First-principles data

## zinc-blende CdTe, vacancy on the Cd sublattice adjacent to a vacancy on the Cd sublattice (V_Cd–V_Cd), in its lowest form at each charge
DD-r²SCAN results
remark: the pair may not be bound; not checked against measurements
min eig(P_ij), elastic dipole tensor, q = -3, E_F − E_VBM = 0 (positive for expansion): -14.4 eV
elastic dipole tensor, middle principal component, q = -3, E_F at VBM, positive if the defect expands the lattice: -12.4 eV
elastic dipole tensor, max. principal value (q = -3, E_F at VBM, > 0 for expansion): -11.6 eV

## wurtzite AlN (space group P6_3mc), vacancy on the Al sublattice adjacent to Ca on the Al site (V_Al–Ca_Al), net spin 1 μB at charge -1 and 2 μB at charge -2, in a metastable form at charge -2
HISS results
remark: the pair isn't bound at some charges; such values missed their lab check
vertical optical emission energy, conduction band to defect, charge -1 before capture: 0.57 eV
vertical excitation energy from the defect level to the CBM, initial charge state -2: 3.24 eV
vertical PL energy, valence band hole captured by the defect at q = -2: 3.38 eV
optical ionization energy (vertical) for hole detrapping from charge -1: 6.05 eV

## Pt2 Si1 (space group I4/mmm), freestanding 0.45-nm-diameter nanowire oriented along the [100] direction, 4 atoms per repeat, as Pt2Si2, 300 K, current along the wire
r2SCAN results
remark: not checked against measurements
ballistic conductance for a Fermi level shift of -0.2 eV: 2.14 G₀
ballistic conductance for a Fermi level shift of -0.1 eV: 1.74 G₀
ballistic conductance for a Fermi level shift of +0.1 eV: 1.87 G₀
ballistic conductance for a Fermi level shift of +0.2 eV: 1.99 G₀

## (111) surface of germanium with every outermost atom terminated by a single chlorine atom, etch step (*Ge)3GeCl + F(g) → (*Ge)2GeClF + *Ge• (F• breaking the Ge-Ge back bond), 1.25 nm² cell
rev-vdW-DF2//r²SCAN+rVV10 results
remark: not checked against measurements
relative energy of the product (separated reactants = 0): -2.64 eV

## amorphous indium-gallium oxide (1:1 In:Ga), O atom (bonded to 2 In and 2 Ga; 3.71 Å from the defect) at an O vacancy holding one H (charge +1; as H on metal; the missing O was bonded to 3 In and 1 Ga; nearest metals Ga at 1.9 Å, In at 2.3 Å, In at 2.6 Å, In at 2.7 Å and Ga at 3.6 Å)
r2SCAN results
remark: such values missed their lab check; a learned potential made the glass
¹⁷O NMR quadrupolar coupling parameter C_Q: 2.19 MHz
asymmetry parameter of the nuclear quadrupole interaction: 0.43

## a-Al2O3/a-InGaZnO4 stack, O atom (bonded to 4 Al at 1.84 to 2.15 Å; 2.8 Å from the defect's centre; 3.2 Å into the amorphous Al2O3 from the interface) at In on Al's site (charge 0; 1.4 Å into the amorphous Al2O3 from the interface) in a stack
r²SCAN ΔSCF on HSE06 geometries results
remark: atoms' shifts narrowly missed their lab check; one small model of the interface; includes a wider rearrangement of the stack; atoms move off their sites
oxygen 1s binding energy minus its average over the interior of the amorphous Al2O3 lacking the defect: 0.58 eV

## (0001) surface of LaF3, ligand transfer F* + TiBr4 → Br* + TiFBr3, which hands Br to a top La atom (originally bonded to 9 F), 1.33 nm² cell
ωB97M-V//r²SCAN+rVV10 results
remark: r2SCAN+rVV10 missed its lab check on barriers; a higher saddle may lie on the way; other bonds change too; the saddle may be that of another motion
intrinsic barrier from the adsorbed state: 0.33 eV
saddle-point energy relative to the separated reactants: -1.02 eV
energy barrier of the back reaction from the adsorbed products: 0.81 eV
E_a,overall (largest rise from any state to a later one, incl. desorption): 1.37 eV

## near-interface Ge dangling bond with three Ge back-bonds at HfO2/Ge(001), 0.6 Å into the Ge from interface 1, the upper (001) face of Ge against HfO2, total charge 0, reaction: Ge• + HCl → Ge-Cl + H
RPBE results
remark: one path at one site in one model; the released atom ends up bonded, not free; an end point may not be fully relaxed; the path dips below its start; not checked against measurements
E_FS − E_IS: 0.18 eV

## pristine Ru(0001), ordered monolayer of the phosphonic acid C18H39O3P (R-PO(OH)2 → RPO3* + H2, R = octadecyl)
BEEF-vdW on rev-vdW-DF2 geometries results
remark: not checked against measurements; a small difference, which magnifies errors
differential reaction energy per molecule from 3.17 to 3.97 molecules/nm² (negative = favorable): -3.1 eV
differential reaction energy per molecule from 3.97 to 4.54 molecules/nm² (negative = favorable): -0.7 eV

## pristine Mo(110), ordered monolayer of the carboxylic acid C12H25NO2 (R-COOH → RCOO* + ½ H2, R = 11-aminoundecyl), 3.58 molecules per nm², 1 per cell
rev-vdW-DF2 results
remark: not checked against measurements
bare-substrate work function: 4.86 eV

## Co at one N site 4.3 Å deep in the TiN(100) slab
rev-vdW-DF2 results
remark: this method missed its lab check on pure metals; a lower state may have been missed; a lower magnetic state may have been missed
substitution energy (Co taken from ferromagnetic solid Co, N returned to gaseous NH3 minus 3/2 H2): 4.92 eV

## amorphous In-Ga-Zn oxide (In:Ga:Zn = 1:4:1), O atom (bonded to 3 Ga; 2.52 Å from the defect) at interstitial H (charge -1; as H on metal; nearest metals Ga at 1.7 Å, Zn at 1.8 Å, Ga at 2.8 Å, Ga at 3.0 Å and Ga at 3.1 Å)
LAK on r²SCAN geometries results
remark: such values missed their lab check; a learned potential made the glass; usually not the lowest form at this charge
¹⁷O NMR quadrupolar coupling parameter C_Q: 5.40 MHz

## HCl-mediated Ti–O bond scission in the TiO2 model cluster Ti(OH)3-OTi(OH)3 in water, 3 further explicit waters, etchant at 1 mol/L, its parts already together, a path on which the metal first binds the new group
LC-ωPBE-D3(BJ)/SMD//B3LYP-D4 results
remark: this method missed its lab check; the change with temperature is unreliable; the metal has fewer neighbors than in many solids, so may react far more easily than its film; the metal may hold too few waters; ωB97M-V's barriers on metals are below measured ones; forms with a further bridge, which can be much lower, were left out
common logarithm of the transition-state theory (TST) rate per bond per second with 1 molar pre-associated etchant at 80 °C: 7.0

## O adatom on Al/Rh-terminated RhAl(110) with 6.9 Al(CH3) per nm² preadsorbed, 1.01 nm² cell
optB88-vdW//rev-vdW-DF2 results
remark: the same calculation in rev-vdW-DF2 missed its lab check on clean surfaces; an adsorbed state may be short-lived
ΔE_form (ref. H2O(g) and H2(g)): 0.48 eV
ΔE_ads relative to the clean surface (positive = weaker adsorption): 1.21 eV

## [Ce(C2H4NO2)2(H2O)5]⁺(aq) + C2H4NO2⁻(aq) ⇌ [Ce(C2H4NO2)3(H2O)3](aq) + 2 H2O, ligand, in any protonation state: glycinate
r²SCAN-D4/SMD//B3LYP-D4 with no outer waters results
remark: the same calculation in ωB97M-V/SMD missed its lab check; the method's mean absolute error on like measurements is 10.1 log units; Ce's f orbital was held fixed, which can move it by several kJ/mol
log10 of the complex formation constant at 25 °C: 7.9

## antipolar orthorhombic (Pbca) Hf0.5Zr0.5O2 with Al on 12.5% of the cation sites and compensating vacancies on 3.12% of the O sites, clamped to the polar phase's (111) plane at 0% biaxial strain, in its own lowest orientation, one quasi-random Hf14Zr14Al4O62 cell
r²SCAN+rVV10 results
mean q_B(Al): 2.59 e
mean q_B(Hf): 2.72 e
mean q_B(Zr): 2.68 e
mean q_B(O): -1.39 e